Relaxed structures from a DFT study of an Al vacancy near the interface of Si3N4 on the polar faces of Al0.25Ga0.75N

They can include metastable forms and reference structures, such as a clean host or a free molecule. Learned potentials proposed many of the starting structures, and made any amorphous part.

A periodic cell (Al19Ga55H21N146Si50, net moment 3 μB), relaxed in HSE06:
291
Lattice="11.4786 0 0 -0.4415 11.4701 0 -0.3003 -0.2072 23.7841" pbc="T T T"
H 7.285 10.324 0.014
N 10.196 1.201 0.462
N 0.037 6.634 0.524
N 9.171 4.411 0.669
N 6.984 1.981 0.789
N 3.829 2.716 0.826
N 0.748 3.524 0.829
N 6.084 5.028 0.755
N 2.121 8.904 0.837
N 10.561 9.687 0.818
N 4.302 11.078 0.767
N 3.1 5.808 0.943
N 8.298 7.38 0.9
N 5.24 8.045 0.909
N 1.635 0.417 0.951
N 7.467 10.424 1
Ga 8.738 2.495 1.228
Al 0.402 1.678 1.347
Ga 10.133 7.864 1.317
Al 9.248 10.971 1.313
Ga 6.534 0.277 1.418
Ga 3.359 0.896 1.434
Ga 5.685 3.193 1.392
Ga 2.579 4.099 1.447
Ga 10.949 4.876 1.38
Ga 7.827 5.582 1.422
Al 4.76 6.271 1.446
Ga 1.789 7.054 1.36
Al 0.836 10.191 1.421
Ga 6.983 8.635 1.538
Ga 3.897 9.332 1.492
N 8.789 2.508 3.23
N 9.223 10.937 3.23
N 0.351 1.756 3.26
N 10.958 4.85 3.301
N 7.819 5.556 3.343
N 10.093 7.844 3.273
N 0.857 10.076 3.328
N 6.522 0.206 3.365
N 3.488 0.959 3.382
N 5.659 3.323 3.353
N 2.572 4.061 3.392
N 4.823 6.331 3.367
N 1.735 7.112 3.352
N 6.944 8.616 3.446
N 3.894 9.324 3.416
Ga 1.68 0.449 3.916
Ga 10.095 1.242 3.933
Ga 6.996 2.014 3.922
Ga 0.789 3.531 3.943
Ga 9.199 4.287 3.909
Al 3.038 5.832 3.913
Ga 10.541 9.644 3.926
Ga 3.897 2.761 3.987
Al 6.088 5.059 3.967
Ga -0.039 6.607 3.969
Ga 8.327 7.343 3.965
Al 5.212 8.081 4.008
Al 2.135 8.851 3.994
Ga 7.449 10.436 3.964
Ga 4.34 11.146 4.031
N 9.011 4.222 5.814
N 3.004 5.845 5.845
N 1.694 0.445 5.891
N 10.092 1.217 5.889
N 6.975 1.941 5.896
N 3.903 2.751 5.93
N 0.921 3.394 5.86
N 6.093 5.049 5.855
N 0.023 6.795 5.87
N 8.324 7.367 5.905
N 5.191 8.132 5.89
N 2.181 8.861 5.896
N 10.526 9.664 5.879
N 7.416 10.454 5.918
N 4.365 11.131 5.983
Al 6.539 0.206 6.53
Ga 8.754 2.457 6.523
Ga 5.676 3.257 6.528
Ga 2.588 4.07 6.54
Ga 7.853 5.586 6.507
Ga 4.773 6.326 6.515
Al 1.76 7.103 6.505
Ga 10.082 7.89 6.543
Ga 6.969 8.648 6.503
Al 3.9 9.371 6.523
Ga 0.831 10.132 6.544
Ga 9.201 10.914 6.543
Ga 3.449 0.966 6.56
Ga 0.368 1.703 6.576
N 6.537 0.21 8.436
N 7.823 5.556 8.434
N 1.743 7.095 8.386
N 6.947 8.622 8.448
N 3.927 9.327 8.414
N 3.425 0.997 8.526
N 0.418 1.681 8.536
N 8.756 2.486 8.456
N 5.638 3.28 8.489
N 2.626 4.004 8.491
N 4.828 6.313 8.476
N 10.1 7.913 8.477
N 0.847 10.18 8.52
N 9.21 10.911 8.496
N 11.004 4.781 8.638
Ga 9.178 4.296 9.008
Ga -0.027 6.624 9.007
Ga 8.314 7.357 9.024
Al 5.225 8.087 9.031
Ga 10.089 1.228 9.119
Ga 6.979 1.99 9.094
Al 3.908 2.751 9.104
Ga 0.875 3.482 9.138
Al 6.104 5.03 9.053
Ga 3.026 5.811 9.102
Ga 2.162 8.857 9.114
Ga 7.427 10.404 9.087
Ga 4.312 11.13 9.066
Al 1.723 0.44 9.17
Ga 10.559 9.693 9.194
N 9.188 4.306 10.947
N 6.128 4.996 10.945
N -0.014 6.648 10.946
N 8.342 7.377 10.929
N 5.213 8.08 10.919
N 3.908 2.758 11.004
N 2.967 5.836 11.044
N 4.268 11.042 11.006
N 1.691 0.443 11.092
N 10.07 1.289 11.058
N 7.039 1.974 11.063
N 0.831 3.481 11.143
N 2.182 8.803 11.079
N 7.431 10.406 11.05
N 10.558 9.752 11.212
Ga 10.971 4.861 11.502
Ga 6.466 0.163 11.595
Al 8.787 2.573 11.576
Ga 5.672 3.224 11.632
Ga 7.861 5.615 11.581
Ga 4.785 6.267 11.562
Ga 10.099 7.896 11.604
Ga 6.983 8.591 11.568
Al 3.929 9.26 11.604
Ga 3.478 0.96 11.707
Al 0.356 1.696 11.655
Al 1.671 7.068 11.677
Ga 2.61 4.05 11.788
Ga 9.131 11.022 11.76
Ga 0.944 10.11 11.869
H 0.234 1.483 13.232
H 3.71 1.117 13.289
N 6.098 0.021 13.428
N 8.945 2.94 13.381
N 10.798 5.194 13.44
N 8.078 5.762 13.494
N 5.013 6.098 13.458
N 1.389 7.151 13.548
N 9.987 7.807 13.495
N 6.976 8.271 13.453
N 4.055 8.682 13.556
N 5.575 3.135 13.735
N 2.955 4.277 13.662
N 9.022 0 13.809
N 1.572 9.827 13.815
H 6.545 3.389 13.949
H -0.015 4.529 13.859
Si 9.157 4.561 13.923
H 4.261 9.614 13.948
Si 8.392 7.404 14.007
Si 5.486 7.609 14.043
Si -0.218 6.832 14.11
Si 4.553 4.648 14.219
H 0.455 2.645 14.304
Si 2.38 8.342 14.315
H 9.32 10.979 14.362
Si 5.613 1.351 14.457
Si 6.957 11.192 14.491
Si 8.845 1.724 14.566
N 0.558 3.388 15.004
Si 2.176 3.904 15.125
Si 0.899 10.603 15.11
N 7.267 1.387 15.152
N 1.53 0.804 15.379
N 10.675 10.652 15.529
N 9.209 4.315 15.59
N 3.371 2.743 15.708
N 8.46 7.851 15.713
N 4.662 0.475 15.77
N 10.105 1.838 15.764
N 5.685 7.654 15.754
N 6.587 10.179 15.788
N 4.701 4.836 15.95
N -0.39 6.784 15.863
Si 10.621 3.458 16.02
N 2.805 8.046 16.006
Si -0.093 0.808 16.134
Si 3.027 1.182 16.143
H 9.044 5.104 16.198
N 1.944 5.253 16.252
Si 7.031 8.588 16.289
Si 9.803 7.579 16.745
Si 4.369 7.931 16.746
N 1.281 10.021 16.747
Si 4.532 3.346 16.843
Si 5.268 10.867 16.777
H 6.413 2.058 16.927
Si 0.488 5.75 17.003
Si 3.436 5.396 17.055
Si -0.369 10.198 17.148
Si 2.506 9.162 17.445
N 4.238 9.578 17.375
N 11.067 4.213 17.464
N 5.687 2.362 17.58
H 6.809 6.053 17.692
N 2.589 1.359 17.786
N 10.296 8.914 17.784
N -0.146 0.313 17.857
N 9.4 6.43 17.94
N 6.84 0.123 18.031
N 4.049 6.705 17.951
N 7.077 8.77 18.004
N 3.493 4.009 18.06
H 2.027 0.624 18.188
N 0.601 6.747 18.435
H 8.743 2.144 18.519
Si 7.929 5.995 18.647
Si 7.363 10.362 18.728
Si 2.672 2.732 18.794
Si 10.06 3.892 18.901
Si 5.9 1.283 19.009
N 9.649 2.21 18.973
N 8.353 4.431 19.196
Si 10.566 6.514 19.224
N 2.107 8.846 19.181
Si 10.362 0.686 19.271
N 8.973 10.673 19.348
Si 10.104 9.298 19.483
Si 6.497 8.126 19.566
Si 4.269 6.281 19.67
N 4.977 -0.064 19.809
N 1.3 3.032 19.823
Si 1.6 7.266 19.782
N 10.931 4.98 19.928
N 3.815 2.294 19.974
N 5.42 4.908 20.025
N 2.56 5.862 20.123
N 7.494 6.862 20.097
N 4.891 7.927 20.118
N 6.395 2.487 20.223
N 9.893 7.776 20.165
N 6.636 9.755 20.167
Si 7.102 4.057 20.29
N 2.136 0.32 20.355
N -0.029 9.89 20.434
Si 1.716 10.064 20.42
Si 1.124 4.66 20.464
Si 4.892 3.368 20.608
Si 4.781 9.742 20.649
Si 3.769 0.733 20.651
Si 1.126 1.6 20.902
H -0.387 10.703 20.949
N 10.986 0.936 20.993
Si 8.689 7.374 21.314
H 0.146 8.222 21.343
N 0.692 7.363 21.393
N 3.138 9.89 21.515
Si 7.259 10.091 21.764
N 8.371 0.276 22.012
N 7.343 4.326 22.028
N 0.77 4.828 22.177
N 9.541 6.029 22.205
N 8.197 8.742 22.17
H 7.564 0.827 22.323
N 4.063 0.941 22.328
N 4.502 3.644 22.262
N 5.528 10.15 22.251
Si 9.808 1.254 22.369
N 1.663 2.296 22.391
N 10.104 3.034 22.375
H 5.457 6.14 22.386
Si -0.172 6.238 22.485
Si 8.954 4.405 22.68
Si 5.756 4.75 22.785
Si 4.049 10.829 22.801
Si 3.417 2.412 22.89
Si 0.364 3.349 22.889
H 1.89 8.692 23.602
H 10.219 9.468 23.58
H 7.941 7.346 23.677
H 4.969 7.89 23.674

A periodic cell (Al19Ga55H21N146Si50, net moment 1 μB), relaxed in HSE06:
291
Lattice="11.4786 0 0 -0.4415 11.4701 0 -0.3003 -0.2072 23.7841" pbc="T T T"
H 7.281 10.325 0.016
N 10.196 1.202 0.463
N 0.036 6.636 0.526
N 9.17 4.413 0.671
N 6.986 1.984 0.787
N 3.83 2.717 0.829
N 0.747 3.526 0.833
N 6.086 5.029 0.759
N 2.122 8.907 0.837
N 10.56 9.69 0.817
N 4.302 11.08 0.769
N 3.101 5.81 0.947
N 8.296 7.378 0.902
N 5.239 8.045 0.911
N 1.636 0.417 0.952
N 7.466 10.425 1.002
Ga 8.737 2.502 1.244
Al 0.401 1.677 1.344
Ga 10.128 7.867 1.311
Al 9.246 10.975 1.313
Ga 6.536 0.282 1.422
Ga 3.36 0.897 1.435
Ga 5.688 3.194 1.397
Ga 2.58 4.099 1.445
Ga 10.942 4.875 1.387
Ga 7.831 5.579 1.437
Ga 1.79 7.056 1.355
Al 0.835 10.192 1.419
Al 4.763 6.271 1.45
Ga 6.983 8.635 1.541
Ga 3.899 9.334 1.492
N 8.791 2.514 3.235
N 9.221 10.939 3.231
N 0.349 1.754 3.258
N 10.956 4.852 3.307
N 7.819 5.558 3.35
N 10.088 7.85 3.269
N 0.855 10.077 3.329
N 6.522 0.209 3.368
N 3.487 0.96 3.384
N 5.66 3.325 3.355
N 2.573 4.061 3.393
N 4.821 6.333 3.371
N 1.737 7.117 3.35
N 6.942 8.618 3.448
N 3.894 9.327 3.417
Ga 1.679 0.451 3.912
Ga 10.088 1.248 3.935
Ga 7.002 2.018 3.933
Ga 0.785 3.532 3.916
Al 3.039 5.833 3.91
Ga -0.043 6.611 3.935
Ga 10.536 9.65 3.923
Ga 3.902 2.762 3.986
Ga 9.19 4.286 3.996
Al 6.091 5.061 3.976
Ga 8.322 7.339 3.969
Al 5.211 8.082 4.009
Al 2.137 8.857 3.989
Ga 7.446 10.438 3.965
Ga 4.342 11.15 4.032
N 0.963 3.358 5.841
N 2.999 5.847 5.848
N 0.038 6.866 5.845
N 1.695 0.444 5.892
N 10.086 1.222 5.891
N 6.971 1.935 5.901
N 3.903 2.749 5.932
N 9.131 4.257 5.869
N 6.083 5.053 5.861
N 8.318 7.362 5.909
N 5.185 8.133 5.892
N 2.18 8.868 5.895
N 10.523 9.672 5.879
N 7.412 10.45 5.92
N 4.363 11.132 5.985
Al 6.541 0.211 6.531
Ga 8.761 2.526 6.496
Ga 5.687 3.259 6.523
Ga 2.615 4.072 6.547
Ga 7.894 5.532 6.481
Ga 4.783 6.324 6.515
Al 1.789 7.121 6.512
Ga 10.053 7.913 6.545
Ga 6.967 8.641 6.502
Al 3.904 9.377 6.523
Ga 0.826 10.136 6.545
Ga 9.19 10.927 6.541
Ga 3.45 0.965 6.562
Ga 0.356 1.682 6.576
N 6.533 0.208 8.439
N 7.818 5.555 8.432
N 1.739 7.094 8.388
N 3.924 9.328 8.416
N 3.421 0.997 8.529
N 0.415 1.683 8.537
N 8.753 2.485 8.454
N 5.636 3.28 8.49
N 2.623 4.005 8.496
N 4.821 6.315 8.479
N 10.096 7.913 8.478
N 6.943 8.622 8.45
N 0.844 10.18 8.522
N 9.207 10.912 8.497
N 11.007 4.783 8.71
Ga 9.153 4.29 9.005
Al 6.103 5.031 9.048
Ga -0.025 6.651 9.029
Ga 8.304 7.349 9.02
Al 5.223 8.087 9.033
Ga 10.078 1.232 9.117
Ga 6.979 1.99 9.088
Al 3.913 2.749 9.107
Ga 3.028 5.812 9.109
Ga 2.162 8.863 9.118
Ga 7.423 10.403 9.087
Ga 4.312 11.131 9.068
Al 1.721 0.439 9.172
Ga 0.893 3.462 9.169
Ga 10.553 9.699 9.196
N 9.191 4.307 10.948
N 6.127 4.996 10.945
N 8.341 7.378 10.928
N 5.21 8.081 10.921
N 3.906 2.758 11.006
N 2.965 5.836 11.05
N -0.015 6.647 10.957
N 4.265 11.042 11.009
N 1.688 0.442 11.094
N 10.069 1.289 11.059
N 7.038 1.975 11.063
N 2.18 8.802 11.082
N 7.429 10.406 11.052
N 0.831 3.477 11.159
N 10.556 9.752 11.213
Ga 10.968 4.859 11.519
Ga 6.465 0.164 11.596
Al 8.785 2.572 11.577
Ga 5.673 3.224 11.631
Ga 7.859 5.616 11.582
Ga 4.786 6.267 11.564
Ga 10.092 7.899 11.609
Ga 6.981 8.591 11.568
Al 3.928 9.261 11.608
Ga 3.476 0.96 11.709
Al 0.352 1.689 11.665
Al 1.673 7.069 11.686
Ga 2.614 4.05 11.798
Ga 9.127 11.023 11.762
Ga 0.942 10.11 11.873
H 0.228 1.474 13.24
H 3.701 1.117 13.291
N 6.097 0.024 13.43
N 8.945 2.942 13.382
N 10.797 5.196 13.448
N 8.077 5.763 13.496
N 5.013 6.099 13.46
N 9.985 7.808 13.499
N 6.975 8.272 13.455
N 1.388 7.153 13.554
N 4.053 8.684 13.558
N 5.574 3.136 13.737
N 2.954 4.28 13.667
N 9.021 0.001 13.811
N 1.57 9.829 13.818
H 6.544 3.39 13.949
H -0.017 4.531 13.871
Si 9.154 4.562 13.927
Si 8.389 7.404 14.01
Si 5.485 7.611 14.046
H 4.259 9.616 13.951
Si -0.22 6.835 14.117
Si 4.554 4.65 14.223
H 0.455 2.645 14.31
Si 2.379 8.344 14.32
H 9.319 10.98 14.364
Si 5.614 1.353 14.461
Si 6.956 11.193 14.493
Si 8.845 1.725 14.568
N 0.557 3.39 15.007
Si 2.175 3.906 15.13
Si 0.898 10.605 15.113
N 7.267 1.389 15.154
N 1.53 0.805 15.382
N 10.674 10.654 15.532
N 9.207 4.315 15.594
N 3.37 2.745 15.711
N 8.458 7.852 15.716
N 4.662 0.477 15.773
N 10.105 1.839 15.765
N 5.684 7.656 15.756
N 6.585 10.18 15.79
N -0.392 6.786 15.867
Si 10.62 3.46 16.025
N 4.7 4.838 15.953
N 2.804 8.048 16.009
Si -0.094 0.81 16.138
Si 3.026 1.184 16.146
H 9.041 5.104 16.203
N 1.943 5.255 16.255
Si 7.03 8.591 16.292
Si 9.801 7.581 16.749
Si 4.369 7.934 16.75
N 1.28 10.022 16.75
Si 4.531 3.349 16.847
Si 5.267 10.87 16.78
H 6.413 2.062 16.93
Si 0.487 5.751 17.007
Si 3.435 5.399 17.059
Si -0.37 10.2 17.151
Si 2.505 9.164 17.449
N 4.237 9.58 17.377
N 11.066 4.215 17.467
N 5.686 2.364 17.583
H 6.809 6.054 17.695
N 2.588 1.361 17.789
N 10.294 8.916 17.787
N -0.147 0.316 17.86
N 9.399 6.431 17.943
N 6.839 0.126 18.034
N 4.048 6.708 17.953
N 7.076 8.772 18.007
N 3.491 4.011 18.063
H 2.029 0.625 18.192
N 0.6 6.75 18.438
H 8.737 2.147 18.534
Si 7.928 5.996 18.65
Si 7.362 10.365 18.731
Si 2.671 2.734 18.798
Si 10.059 3.894 18.905
Si 5.898 1.285 19.012
N 9.649 2.213 18.975
N 8.353 4.433 19.199
Si 10.566 6.516 19.227
N 2.106 8.848 19.184
Si 10.361 0.688 19.275
N 8.972 10.676 19.351
Si 10.103 9.301 19.487
Si 6.497 8.129 19.569
Si 4.269 6.283 19.673
N 4.976 -0.062 19.811
N 1.3 3.034 19.826
Si 1.599 7.268 19.786
N 10.931 4.982 19.93
N 3.816 2.296 19.976
N 5.419 4.91 20.026
N 2.559 5.865 20.125
N 7.494 6.864 20.099
N 4.89 7.93 20.121
N 6.395 2.489 20.225
N 9.892 7.778 20.167
N 6.635 9.757 20.169
Si 7.101 4.059 20.294
N 2.135 0.323 20.358
N -0.03 9.893 20.436
Si 1.715 10.066 20.423
Si 1.124 4.662 20.467
Si 4.892 3.371 20.611
Si 3.768 0.735 20.653
Si 4.78 9.745 20.652
Si 1.125 1.603 20.906
N 10.986 0.937 20.996
H -0.388 10.706 20.951
Si 8.688 7.377 21.317
H 0.145 8.224 21.345
N 0.691 7.365 21.396
N 3.137 9.893 21.517
Si 7.259 10.095 21.766
N 8.369 0.279 22.015
N 7.342 4.328 22.031
N 0.769 4.831 22.18
N 9.54 6.031 22.207
N 8.197 8.745 22.171
H 7.565 0.827 22.335
N 4.063 0.943 22.33
N 4.502 3.647 22.265
N 5.528 10.152 22.253
Si 9.807 1.256 22.375
N 1.662 2.299 22.394
N 10.104 3.036 22.377
H 5.458 6.141 22.389
Si -0.173 6.24 22.488
Si 8.953 4.407 22.684
Si 5.757 4.752 22.791
Si 4.049 10.832 22.804
Si 3.418 2.414 22.893
Si 0.362 3.351 22.893
H 1.892 8.696 23.602
H 10.217 9.474 23.579
H 7.934 7.338 23.678
H 4.969 7.889 23.676

A periodic cell (Al19Ga55H21N146Si50, charge -1, net moment 2 μB), relaxed in HSE06:
291
Lattice="11.4786 0 0 -0.4415 11.4701 0 -0.3003 -0.2072 23.7841" pbc="T T T"
H 7.293 10.312 0.015
N 10.199 1.196 0.459
N 0.04 6.632 0.525
N 9.172 4.41 0.669
N 6.987 1.979 0.778
N 3.832 2.713 0.828
N 0.748 3.523 0.832
N 6.088 5.024 0.759
N 2.123 8.901 0.841
N 10.563 9.681 0.823
N 4.303 11.076 0.766
N 1.637 0.412 0.945
N 3.103 5.808 0.926
N 8.304 7.375 0.905
N 5.244 8.042 0.911
N 7.471 10.42 1
Al 0.404 1.673 1.35
Ga 8.736 2.499 1.25
Ga 10.139 7.858 1.343
Al 9.252 10.966 1.323
Ga 6.54 0.277 1.425
Ga 3.359 0.893 1.441
Ga 5.691 3.189 1.403
Ga 2.583 4.104 1.45
Ga 10.945 4.876 1.405
Ga 7.835 5.577 1.444
Ga 1.79 7.048 1.38
Al 0.838 10.187 1.428
Al 4.76 6.268 1.453
Ga 6.989 8.628 1.548
Ga 3.898 9.327 1.497
N 8.79 2.506 3.232
N 9.224 10.933 3.233
N 0.352 1.751 3.258
N 10.956 4.851 3.309
N 7.819 5.555 3.35
N 10.097 7.839 3.283
N 0.859 10.074 3.331
N 6.523 0.205 3.365
N 3.488 0.958 3.385
N 5.662 3.321 3.356
N 2.575 4.061 3.391
N 4.822 6.33 3.368
N 1.74 7.11 3.352
N 6.945 8.614 3.45
N 3.897 9.324 3.417
Ga 1.678 0.445 3.921
Ga 10.09 1.243 3.938
Ga 7.003 2.014 3.939
Ga 0.78 3.539 3.923
Al 3.036 5.837 3.924
Ga 10.541 9.634 3.942
Ga 3.899 2.762 3.99
Ga 9.198 4.284 4.003
Al 6.093 5.06 3.981
Ga 8.334 7.335 3.98
Al 5.214 8.079 4.013
Al 2.135 8.845 4.003
Ga 7.45 10.433 3.97
Ga 4.342 11.144 4.036
Ga -0.035 6.603 4.058
N 0.965 3.349 5.84
N 1.693 0.445 5.895
N 10.079 1.219 5.892
N 6.956 1.923 5.902
N 3.899 2.752 5.934
N 9.084 4.226 5.863
N 6.076 5.055 5.864
N 3.001 5.857 5.851
N 0.031 6.746 5.915
N 8.329 7.36 5.914
N 5.194 8.135 5.894
N 2.201 8.879 5.9
N 10.516 9.677 5.887
N 7.41 10.449 5.923
N 4.363 11.133 5.987
Al 6.537 0.203 6.531
Ga 8.746 2.511 6.494
Ga 5.683 3.262 6.518
Ga 2.603 4.088 6.538
Ga 7.899 5.533 6.475
Ga 4.772 6.329 6.511
Al 1.71 7.114 6.481
Ga 10.131 7.848 6.511
Ga 6.983 8.632 6.498
Al 3.904 9.373 6.523
Ga 0.826 10.12 6.533
Ga 9.196 10.915 6.538
Ga 3.447 0.966 6.558
Ga 0.351 1.681 6.572
N 6.533 0.207 8.442
N 7.818 5.556 8.431
N 1.748 7.105 8.387
N 3.931 9.332 8.42
N 3.422 1 8.529
N 0.414 1.682 8.538
N 8.749 2.481 8.456
N 5.636 3.281 8.49
N 2.624 4.009 8.492
N 4.824 6.317 8.481
N 10.098 7.918 8.475
N 6.946 8.622 8.451
N 0.847 10.183 8.52
N 9.206 10.915 8.499
N 11.005 4.779 8.707
Ga 9.157 4.29 8.988
Al 6.105 5.034 9.039
Ga -0.023 6.645 8.986
Ga 8.317 7.353 9.003
Al 5.226 8.088 9.026
Ga 10.078 1.231 9.11
Ga 6.978 1.99 9.082
Al 3.91 2.754 9.097
Ga 3.024 5.822 9.094
Ga 2.162 8.861 9.104
Ga 7.425 10.401 9.079
Ga 4.311 11.132 9.062
Al 1.72 0.438 9.165
Ga 0.89 3.467 9.152
Ga 10.555 9.69 9.175
N 9.189 4.306 10.942
N 6.126 4.998 10.941
N -0.014 6.65 10.94
N 8.342 7.378 10.921
N 5.212 8.082 10.919
N 3.906 2.761 11.002
N 2.965 5.838 11.044
N 7.43 10.406 11.05
N 4.265 11.045 11.008
N 1.69 0.446 11.095
N 10.07 1.29 11.057
N 7.037 1.974 11.063
N 2.181 8.806 11.08
N 0.832 3.479 11.152
N 10.558 9.753 11.209
Ga 10.968 4.865 11.494
Ga 6.466 0.163 11.589
Al 8.786 2.574 11.568
Ga 5.673 3.227 11.619
Ga 7.862 5.617 11.567
Ga 4.785 6.268 11.553
Ga 10.097 7.897 11.591
Ga 6.984 8.59 11.559
Al 3.927 9.262 11.597
Ga 3.48 0.964 11.701
Al 0.353 1.695 11.655
Al 1.669 7.071 11.669
Ga 9.132 11.02 11.744
Ga 2.611 4.055 11.785
Ga 0.94 10.111 11.858
H 0.231 1.486 13.234
H 3.729 1.127 13.289
N 6.095 0.018 13.425
N 8.943 2.941 13.377
N 10.796 5.196 13.436
N 8.076 5.763 13.488
N 5.011 6.099 13.455
N 1.388 7.153 13.546
N 9.985 7.808 13.49
N 6.975 8.273 13.45
N 4.053 8.683 13.555
N 5.571 3.137 13.733
N 2.953 4.278 13.661
N 9.017 0.003 13.809
N 1.571 9.829 13.816
H 6.542 3.389 13.945
H -0.016 4.531 13.852
Si 9.155 4.562 13.914
H 4.26 9.616 13.944
Si 8.39 7.404 13.999
Si 5.485 7.61 14.038
Si -0.221 6.835 14.104
Si 4.552 4.65 14.214
H 0.452 2.646 14.299
Si 2.378 8.344 14.31
Si 5.604 1.351 14.446
H 9.315 10.981 14.358
Si 6.953 11.195 14.488
Si 8.84 1.724 14.561
N 0.556 3.387 15.002
N 7.26 1.39 15.147
Si 2.174 3.905 15.122
Si 0.897 10.602 15.109
N 1.527 0.804 15.379
N 10.673 10.653 15.53
N 9.207 4.318 15.583
N 3.367 2.743 15.707
N 8.458 7.851 15.709
N 4.658 0.474 15.768
N 10.1 1.839 15.761
N 5.683 7.655 15.751
N 6.584 10.181 15.787
N 4.697 4.837 15.947
N -0.392 6.786 15.859
Si 10.617 3.46 16.015
N 2.802 8.046 16.004
Si -0.097 0.81 16.132
Si 3.024 1.182 16.142
H 9.045 5.109 16.189
N 1.941 5.253 16.25
Si 7.03 8.59 16.285
Si 9.801 7.581 16.741
Si 4.367 7.932 16.743
N 1.28 10.022 16.748
Si 4.529 3.347 16.84
Si 5.265 10.869 16.774
H 6.407 2.057 16.92
Si 0.485 5.751 17
Si 3.434 5.397 17.053
Si -0.37 10.201 17.148
Si 2.504 9.161 17.444
N 4.237 9.578 17.373
N 11.063 4.214 17.459
N 5.683 2.362 17.575
H 6.81 6.053 17.689
N 2.587 1.36 17.785
N 10.293 8.915 17.782
N -0.149 0.316 17.857
N 9.399 6.431 17.937
N 4.048 6.706 17.948
N 6.837 0.125 18.029
N 7.076 8.772 18.001
N 3.49 4.009 18.057
H 2.029 0.624 18.19
N 0.6 6.749 18.432
H 8.736 2.145 18.533
Si 7.928 5.995 18.645
Si 7.361 10.365 18.726
Si 2.672 2.733 18.795
Si 10.058 3.893 18.898
Si 5.895 1.286 19.007
N 9.648 2.212 18.971
N 8.352 4.432 19.193
Si 10.566 6.515 19.223
N 2.105 8.845 19.18
Si 10.361 0.688 19.275
N 8.971 10.676 19.345
Si 10.102 9.299 19.482
Si 6.497 8.128 19.565
Si 4.269 6.281 19.668
N 4.974 -0.062 19.804
N 1.301 3.033 19.822
Si 1.597 7.266 19.784
N 10.93 4.979 19.922
N 3.82 2.293 19.968
N 5.418 4.907 20.018
N 2.559 5.863 20.12
N 7.494 6.863 20.093
N 4.891 7.928 20.115
N 6.396 2.489 20.218
N 9.892 7.776 20.162
N 6.634 9.757 20.164
Si 7.103 4.059 20.293
N 2.134 0.322 20.354
N -0.03 9.892 20.428
Si 1.715 10.065 20.419
Si 1.121 4.659 20.467
Si 4.893 3.37 20.609
Si 4.779 9.745 20.649
Si 3.768 0.733 20.651
Si 1.124 1.601 20.905
H -0.388 10.705 20.945
N 10.986 0.935 20.992
Si 8.69 7.373 21.315
H 0.144 8.219 21.341
N 0.69 7.361 21.39
N 3.137 9.892 21.511
Si 7.258 10.095 21.763
N 8.369 0.278 22.011
N 7.344 4.326 22.027
N 0.766 4.827 22.175
N 9.542 6.028 22.201
N 8.196 8.745 22.16
N 5.526 10.152 22.246
N 4.063 0.941 22.325
N 4.504 3.642 22.261
H 7.568 0.821 22.35
Si 9.807 1.253 22.383
N 1.664 2.299 22.39
N 10.105 3.033 22.373
H 5.457 6.132 22.384
Si -0.171 6.239 22.498
Si 8.954 4.404 22.688
Si 5.758 4.747 22.795
Si 4.048 10.83 22.806
Si 3.419 2.411 22.896
Si 0.363 3.35 22.896
H 1.89 8.684 23.606
H 10.22 9.459 23.586
H 7.95 7.333 23.682
H 4.974 7.884 23.676
